First-principles data

We ran DFT-r2SCAN on PbIn<sub>4</sub>P<sub>4</sub>Se [R3m, No. 160] (lattice fixed to that of CdIn<sub>4</sub>P<sub>4</sub>Se) and found that its theoretical direct band gap is 0.881 eV.

We ran DFT-HSE06 on PbZn4Te5 [Imm2] and found that its theoretical direct band gap is 2.204 eV.

When Mg3Ga2O6 [R3m] (on the lattice of Mg3In2O6) is calculated with GW (G0W0@HSE06), the theoretical direct band gap is 3.852 eV.

We ran M08-HX on CdZn<sub>4</sub>Se<sub>4</sub>Te [R3m, No. 160] (ε<sub>biax</sub> = -0.8% in the (11-20) plane) and found that its theoretical direct band gap is 3.204 eV.